Computed values

crystal  case  method  remark  energy of the transition state less that on the clean surface, both relative to the gas [eV]
reaction Ru(EtCp)(dmpd)* → Ru(EtCp)* + dmpd* on Ru(10-15) precovered with 5.9 CO per nm²  1.69 nm² cell, dmpd: 2,4-dimethylpentadienyl  r2SCAN+rVV10//rev-vdW-DF2  the same calculation in rev-vdW-DF2 missed its lab check on clean surfaces' barriers; the barrier may be too high, as the path starts above the reactants' lowest state; the clean surface was searched harder than the layer; only an estimate, as no saddle converged  0.64